| Compound | Case | Theory | Remark | Ta 4f7/2 binding energy (referenced to the Fermi level, calibrated to one measured line) [eV] | Ta 4f7/2 core-level shift with respect to the substrate line [eV] | Initial-state component of the Ta 4f7/2 binding energy shift with respect to the substrate line [eV] | Final-state relaxation term in BE(Ta 4f7/2) − BE(substrate Ta 4f7/2) [eV] |
|---|---|---|---|---|---|---|---|
| bare Ta(110) slab | surface Ta atom (bonded to 10 Ta, and to 2 Cl and W of the adsorbate; 0.1 Å above the adsorbate-free surface's top heavy atom) beside the adsorbed product of the step WCl4* → WCl3* + Cl* (earlier: WCl5 dissociates at its bond to Cl), coverage 0.81 per nm² | r2SCAN ΔSCF on r2SCAN+rVV10 geometries | its lab check passed, but had no case like this; the product may have lower forms | 22.39 | 0.82 | 0.93 | -0.11 |